Calculations on calcium incorporated on the silicon sublattice in 4H-SiC (defects of charge -2 on quasi-cubic Si sites of the 4H lattice, mean over crystal directions, ignoring scattering by free carriers) with PBEsol (partly with r2SCAN force constants) + T-matrix and Boltzmann transport (remark: the same calculation in r2SCAN missed its lab check on dopants that give free carriers; the defect's scattering is probably a little low; from a small supercell, whose images affect the defect strongly) yield a 300 K lattice thermal conductivity at a defect density of 1E17 cm-3 of 422 W/m-K, a phonon thermal conductivity at room temperature and a defect density of 1 × 10¹⁸ cm⁻³ of 397 W/m-K, a phonon thermal conductivity at room temperature and a defect density of 1 × 10¹⁹ cm⁻³ of 311 W/m-K and a κph (T = 300 K, N_def = 1 × 10²⁰ cm⁻³) of 173 W/m-K. With PBEsol (partly with r2SCAN force constants) + T-matrix and Boltzmann transport, we obtain for silver incorporated on the gallium sublattice in ZB GaAs (1E20 defects/cc, defect charge -2, free-carrier scattering off) (remark: the same calculation in r2SCAN missed its lab check on dopants that give free carriers) a lattice thermal conductivity κL at room temperature in the mass-only approximation for defect scattering of 32.0 W/m-K. With r2SCAN + T-matrix and Boltzmann transport, we obtain for Pd on C's site in C [Fd-3m] (charge -1, 3 unpaired electrons, no free-carrier scattering, 1e20 defects/cm³) (remark: this method missed its lab check on dopants that give free carriers; leaves out scattering by the defect's spin or reorientation) a lattice contribution to thermal conductivity at room temperature including boundary scattering with Lb = 20 nm of 62.3 W/m-K, a lattice contribution to thermal conductivity at room temperature including boundary scattering with Lb = 100 nm of 169 W/m-K and a lattice contribution to thermal conductivity at room temperature including boundary scattering with Lb = 1000 nm of 320 W/m-K. Calculations on nitrogen incorporated on the phosphorus sublattice in zinc-blende BP (N_defect = 1E+20 cm-3, zero defect charge) with PBEsol (partly with r2SCAN force constants) + T-matrix and Boltzmann transport (remark: the same calculation in r2SCAN missed its lab check) yield a lattice thermal conductivity κL at room temperature in the mass-only approximation for defect scattering of 392 W/m-K and a κ_lat at room temperature with the defect modeled as a pure force-constant perturbation of 417 W/m-K. Calculations on nitrogen incorporated on the oxygen sublattice in α-Al2O3 [R-3c, no. 167] (charge state 0, 1 unpaired electron, isotropic average) with PBEsol (partly with r2SCAN force constants) + T-matrix and Boltzmann transport (remark: the same calculation in r2SCAN missed its lab check; leaves out scattering by the defect's spin or reorientation) yield a 300 K lattice thermal conductivity at a defect density of 1E17 cm-3 of 36.5 W/m-K, a phonon thermal conductivity at room temperature and a defect density of 1 × 10¹⁸ cm⁻³ of 36.4 W/m-K, a phonon thermal conductivity at room temperature and a defect density of 1 × 10¹⁹ cm⁻³ of 36.3 W/m-K, a κph (T = 300 K, N_def = 1 × 10²⁰ cm⁻³) of 35.3 W/m-K and a kL (300 K, defect conc. 1e21 cm⁻³) of 29.3 W/m-K. With r2SCAN + T-matrix and Boltzmann transport, we obtain for iron incorporated on the indium sublattice in rhombohedral ZnInGaO4 [R3m, no. 160] (ordered cell, q = +2, 3 unpaired spins, no phonon-electron scattering, n_def = 1e20 cm⁻³, isotropic average) (remark: this method missed its lab check on dopants that give free carriers; the defect's scattering is probably a little low; leaves out scattering by the defect's spin or reorientation; the change in the bonds probably reaches beyond the atoms calculated; the real, disordered material conducts heat much less well) a κ_lat at room temperature with the defect modeled as a pure force-constant perturbation of 20.5 W/m-K. Calculations on sodium at an interstitial site in diamond cubic Si (1E20 defects/cc, defect charge +1, free-carrier scattering off) with r2SCAN + T-matrix and Boltzmann transport (remark: this method missed its lab check on dopants that give free carriers) yield a LTC at room temperature with the defect modelled as massless and altering only the interatomic force constants of 120 W/m-K. Calculations on boron incorporated on the gallium sublattice in corundum-type Ga2O3 (charge q = 0, with off-site relaxation of B, n_def = 1×10²⁰ cm⁻³) with r2SCAN + T-matrix and Boltzmann transport (remark: this method missed its lab check; the change in the bonds probably reaches beyond the atoms calculated) yield a lattice thermal conductivity perpendicular to the c axis at room temperature of 13.6 W/m-K and a c-axis lattice thermal conductivity κL at room temperature of 14.2 W/m-K. With HSE06 (partly with r2SCAN force constants) + T-matrix and Boltzmann transport, we obtain for Si on N's site in wurtzite GaN [P63mc] (charge -1, no free-carrier scattering, 1e20 defects/cm³, averaged over directions) (remark: the same calculation in r2SCAN missed its lab check on dopants that give free carriers; the defect's scattering is probably a little low; the change in the bonds probably reaches beyond the atoms calculated) a lattice contribution to thermal conductivity at room temperature including boundary scattering with Lb = 20 nm of 16.0 W/m-K, a lattice contribution to thermal conductivity at room temperature including boundary scattering with Lb = 100 nm of 35.1 W/m-K and a lattice contribution to thermal conductivity at room temperature including boundary scattering with Lb = 1000 nm of 69.7 W/m-K.